Calculated properties

| Formula | Space group | System | Functional | W_adh with Cu(111) (DFT, r²SCAN) [J/m^2] | Adhesion-to-cohesion ratio for contact with copper (111) at the r²SCAN level |
|---|---|---|---|---|---|
| V6CN | P-1 | partner: Cu(111), face: (1 -1 0) | r²SCAN | 3.43 | 1.09 |